At the DFT-PBEsol level, the (0001) face of β-Sn$_{3}$N$_{4}$ [P6$_{3}$/m] (film thickness 8.6 Å) shows an E$_{vac}$ − E$_{CBM}$ of 5.73 eV.

According to r²SCAN+rVV10, the (010) surface of CoAs2 [P21/c] (11.6 Å film) has an E$_{vac}$ − E$_{CBM}$ of 4.96 eV.

According to DFT-PBE, the (0 0 1) face of HfOS [P2$_{1}$3] (film thickness 8.4 Å) has an E$_{vac}$ − E$_{CBM}$ of 2.89 eV.

According to DFT-PBE, the (1 1 0) face of SnS$_{2}$ [I-42d] (film thickness 7.6 Å) has an E$_{vac}$ − E$_{CBM}$ of 4.73 eV. Experimentally, SnS2 (P-3m1) has an electron affinity of 4.24 eV.

According to DFT-HSE06, the (0 1 0) face of SnS [Pnma] (film thickness 6.0 Å) has an E$_{vac}$ − E$_{CBM}$ of 4.10 eV. In experiments on SnS (Pnma), the electron affinity is 3.65 eV (single crystal, 300 K, XPS and IPES).

According to DFT-PBEsol, the (11-20) surface of SnGeSeTe [R3m] (6.3 Å film) has an E$_{vac}$ − E$_{CBM}$ of 4.22 eV.

According to DFT (LDA), a sheet of WMoSe3Te [P2/m] (1 layer) (remark: doubtful) has an E$_{vac}$ − E$_{CBM}$ of 3.64 eV.

According to DFT (LDA), the (100) surface of InGa4As5 [Imm2] (4.1 Å film) has an E$_{vac}$ − E$_{CBM}$ of 3.73 eV.

According to DFT-PBE, the (010) surface of TlGaAlP3 [Imm2] (4.0 Å film) has an E$_{vac}$ − E$_{CBM}$ of 3.92 eV.

At the DFT-PBE level, the (0 0 1) face of ZnSnO$_{3}$ [C2/m] (film thickness 11.8 Å) shows an E$_{vac}$ − E$_{CBM}$ of 6.38 eV.

At the RPBE level, the (11-20) surface of ZnSiN2 [R-3m] (7.1 Å film) shows an E$_{vac}$ − E$_{CBM}$ of 3.75 eV.

According to HSE06@PBE, an ultrathin sheet of PtTe$_{2}$ has an E$_{vac}$ − E$_{CBM}$ of 3.85 eV.

According to DFT-HSE06, an ultrathin sheet of Sb$_{2}$Se$_{3}$ [Pnma] (1-layer slab) has an E$_{vac}$ − E$_{CBM}$ of 4.25 eV. Experiment gives Sb2Se3 (Pnma) an electron affinity of 4.15 eV.

According to rVV10, an ultrathin sheet of Ge$_{2}$SSe [Pmc2$_{1}$] (3-layer) (remark: doubtful) has an E$_{vac}$ − E$_{CBM}$ of 3.58 eV.

According to PBE+D3(BJ), an ultrathin sheet of poitevinite (H$_{2}$CuSO$_{5}$) (2-layer) has an E$_{vac}$ − E$_{CBM}$ of 6.38 eV.

At the AM05 level, the (1 0 1) face of β-BaZn$_{2}$As$_{2}$ (film thickness 11.7 Å) shows an E$_{vac}$ − E$_{CBM}$ of 3.81 eV.